DFT results

Q: What does r2SCAN+rVV10 give for the reaction Al-O + H2 → Al-H + H-O of one molecule with one Al-O bond in HfAl2O5 glass (state: pre-reaction complex, site: one bond selected for low TS energy, length: 1.66 Å, attacked Al neighbours: 4 O, leaving O neighbours: 2 Al, bond angle at leaving O: 139°) (remark: a learned potential made the glass; other bonds change too)?
A: The net Bader charge of the aluminum atom under attack is 2.49 e, the Bader charge q(O) of the leaving atom is -1.58 e, the Bader charge of the molecule's attacking hydrogen is 0.04 e and the Bader charge of the transferred hydrogen is -0.08 e.

Q: What does rev-vdW-DF2 give for the Ag_Ru defect 2.3 Å below the Ru(10-11) surface?
A: The vertical position of Ag above the clean surface's outermost atoms is -2.32 angstrom, the off-centre displacement of the silver atom is 0.05 angstrom, the nearest-neighbor Ag–Ru distance is 2.68 angstrom, the Bader charge of the silver atom is -0.09 e and the Δr_max (host atoms) is 0.10 angstrom.